Simulation summary

| Crystal | Symmetry | Case | Theory | Result |
|---|---|---|---|---|
| Al4 Hg1 Mg3 Se10 | C2, No. 5 | - | DFT-r2SCAN | computed energy gap 2.30 eV |
| N17 Nb16 | Pmm2, No. 25 | - | DFT-r2SCAN | mean atomic volume 10.8 Å3/atom |
| ordered Mg0.5Zn0.5O | Pmc2_1, No. 26 | - | DFT-HSE06 | mean atomic volume 11.9 Å3/atom |
| KZr2N3 | P-3m1 | - | DFT-HSE06 | total magnetic moment per atom 0.00 μ_B/atom |
| Heusler Cu2ZrAl | - | - | DFT-r2SCAN | total magnetic moment per atom 0.00 μ_B/atom |
| LaMn2Ni3 | Cmmm | (131) surface | DFT-r2SCAN | electron work function 3.42 eV |
| Ti7MoN8 | Amm2 | - | DFT-r2SCAN | total magnetic moment per atom 0.00 μ_B/atom |
| O20 Ta19 | I4_1/amd, No. 141 | - | DFT-r2SCAN | Wulff shape elongation 1; flatness of the Wulff construction 2.7; proportion of the equilibrium particle surface occupied by the dominant facet type 57 %; area-averaged γ of the equilibrium crystal shape (ECS) 1.14 J m⁻²; ΔEf (5 nm particle) -2.073 eV per atom; sphericity of the Wulff shape 0.73 |
| Cd2 Na3 O6 Ta1 | C2/m, No. 12 | hydrogen interstitial (H_i) | the study of a defect in DD-RSH-CAM (with r2SCAN+rVV10's lattice and size correction) | DD-RSH-CAM formation energy of H_i⁺ at the VBM referenced to H2 gas -2.88 eV |
| Ga1 Hf2 Rh5 | Pbam, No. 55 | - | DFT-r2SCAN | shear modulus μ 102 GPa; Young's modulus E 265 GPa |
| Ta6Au5C4 | P63/mmc | - | DFT-r2SCAN | total magnetic moment per atom 0.00 μ_B/atom |
| Ca1 Cd2 Mg1 S4 | Pc, No. 7 | (010) slab | r2SCAN+rVV10 | γ_surf 0.58 J m⁻² |